tetragonal CuHg₃O₄ in P4̄
functional: r2SCAN+U
remark: the magnetic order is undecided
largest atomic moment: 0.65 μB
magnetisation: 0.00 T
lead of parallel spins over the best other order: -1 meV per magnetic atom

Li2Hf3N4 in R-3m
functional: r2SCAN meta-GGA
volume: 11 Å³ per atom

cubic SnS₂ (tin disulfide) in Fd3̄m
functional: derived from AMSET without the carriers' screening of phonons (r2SCAN's bands fitted to HSE06's, with spin-orbit coupling), and from the phonons' Boltzmann equation (r2SCAN)
peak figure of merit with holes at 900 K for the lattice scaled from 300 K: 0.6

orthorhombic GaV₃O₆F₂ in Pmm2
functional: r2SCAN+U
shear modulus: 93 GPa
Young's modulus: 237 GPa

tetragonal TaCoNiB₂(112) surface in I4̄m2, no spin
functional: r2SCAN meta-GGA
surface energy: 2.9 J/m²

rhombohedral La₂Ni₂Te in R3̄m
functional: r2SCAN meta-GGA
resistivity at 300 K of a square wire 8 nm wide in r2SCAN: 104.8 μΩ cm

Li4In3AlSi4 in P-43m
functional: r2SCAN+rVV10
formation energy: -0.2 eV per atom

monoclinic PbSn₃Se₄ in Pm, temperature: 300
functional: Boltzmann equation in r2SCAN+rVV10
mean lattice thermal conductivity at 300 K by the Boltzmann equation in r2SCAN: 1.21 W/(m K)
lattice thermal conductivity in its worst direction at 300 K by the Boltzmann equation in r2SCAN: 0.61 W/(m K)
ratio of the best direction's lattice thermal conductivity to the worst's at 300 K by the Boltzmann equation in r2SCAN: 3.16
mean width of the phonons, as a share of their frequency, at 300 K by the Boltzmann equation in r2SCAN: 2.26 %
share of the lattice thermal conductivity that is tunnelling between modes at 300 K by the Boltzmann equation in r2SCAN: 7.28 %